Formula  Space group  System  Method  Remark  Result
tetragonal AgBiMo2O8  #119  n-type conduction  HSE06 + spin-orbit coupling  -  thermopower at room temperature for a doping level of 1e+18 cm⁻³ -609 μV K⁻¹; thermopower at room temperature for a doping level of 1e+19 cm⁻³ -412 μV K⁻¹; thermopower at room temperature for a doping level of 1e+20 cm⁻³ -225 μV K⁻¹; thermopower at room temperature for a doping level of 1e+21 cm⁻³ -84 μV K⁻¹
orthorhombic BaY2O4  #63  hole carriers  HSE06 + spin-orbit coupling  -  thermopower at room temperature for a doping level of 1e+18 cm⁻³ 743 μV K⁻¹; thermopower at room temperature for a doping level of 1e+19 cm⁻³ 545 μV K⁻¹; thermopower at room temperature for a doping level of 1e+20 cm⁻³ 349 μV K⁻¹; thermopower at room temperature for a doping level of 1e+21 cm⁻³ 168 μV K⁻¹
orthorhombic RbVO3  #57  n-type conduction  r²SCAN + spin-orbit coupling  The electrons are so heavy that they may hop rather than move in bands, which the calculation assumes  thermopower at room temperature for a doping level of 1e+18 cm⁻³ -746 μV K⁻¹; thermopower at room temperature for a doping level of 1e+19 cm⁻³ -548 μV K⁻¹; thermopower at room temperature for a doping level of 1e+20 cm⁻³ -354 μV K⁻¹; thermopower at room temperature for a doping level of 1e+21 cm⁻³ -182 μV K⁻¹
tetragonal SrCdBi2  #139  n-type conduction  r²SCAN + spin-orbit coupling  The undoped crystal's own electrons and holes change the coefficient by 10 μV/K or more up to 10²⁰ per cm³ at 300 K, up to 10²⁰ at 600 K and up to 10²¹ at 900 K, and the second set's often at heavier doping and lower temperature too. Those values hang on the overlap, and on giving electrons and holes the same relaxation time. r2SCAN can close a real gap. HSE06 gives these bands no gap  thermopower at room temperature for a doping level of 1e+18 cm⁻³ -90 μV K⁻¹; thermopower at room temperature for a doping level of 1e+19 cm⁻³ -90 μV K⁻¹; thermopower at room temperature for a doping level of 1e+20 cm⁻³ -84 μV K⁻¹; thermopower at room temperature for a doping level of 1e+21 cm⁻³ -19 μV K⁻¹
monoclinic Sr2YNbO6  #14  n-type conduction  r²SCAN + spin-orbit coupling  -  thermopower at room temperature for a doping level of 1e+18 cm⁻³ -525 μV K⁻¹; thermopower at room temperature for a doping level of 1e+19 cm⁻³ -333 μV K⁻¹; thermopower at room temperature for a doping level of 1e+20 cm⁻³ -191 μV K⁻¹; thermopower at room temperature for a doping level of 1e+21 cm⁻³ -101 μV K⁻¹
orthorhombic NbRhGe  #62  hole carriers  r²SCAN + spin-orbit coupling  The undoped crystal's own electrons and holes change the coefficient by 10 μV/K or more up to 10²¹ per cm³ at 300 K, up to 10²¹ at 600 K and up to 10²¹ at 900 K, and the second set's often at heavier doping and lower temperature too. Those values hang on the overlap, and on giving electrons and holes the same relaxation time. HSE06 gives these bands no gap  thermopower at room temperature for a doping level of 1e+18 cm⁻³ 17 μV K⁻¹; thermopower at room temperature for a doping level of 1e+19 cm⁻³ 17 μV K⁻¹; thermopower at room temperature for a doping level of 1e+20 cm⁻³ 18 μV K⁻¹; thermopower at room temperature for a doping level of 1e+21 cm⁻³ 18 μV K⁻¹
tetragonal In4GeS3  #139  hole carriers  HSE06 + spin-orbit coupling  -  thermopower at room temperature for a doping level of 1e+18 cm⁻³ -2 μV K⁻¹; thermopower at room temperature for a doping level of 1e+19 cm⁻³ -2 μV K⁻¹; thermopower at room temperature for a doping level of 1e+20 cm⁻³ -3 μV K⁻¹; thermopower at room temperature for a doping level of 1e+21 cm⁻³ -4 μV K⁻¹
hexagonal Na2Se2  #194  n-type conduction  HSE06 + spin-orbit coupling  -  thermopower at room temperature for a doping level of 1e+18 cm⁻³ -365 μV K⁻¹; thermopower at room temperature for a doping level of 1e+19 cm⁻³ -179 μV K⁻¹; thermopower at room temperature for a doping level of 1e+20 cm⁻³ -57 μV K⁻¹